Ag2Sn (P-1, #2) by r²SCAN -> mean atomic volume 19.8 Å3/atom
Hg2Zn4S3Se3 (P3m1, #156), uniaxial strain ∥ [0001]: -2% by r²SCAN -> mean atomic volume 23.0 Å3/atom
Na2LaTlI6 (R3, #146), at a pressure of 2 GPa by GGA-PBEsol -> mean atomic volume 37.2 Å3/atom
CaSbO2Cl (P21/m, #11), -2% (001) biaxial strain by GGA-PBEsol -> mean atomic volume 18.2 Å3/atom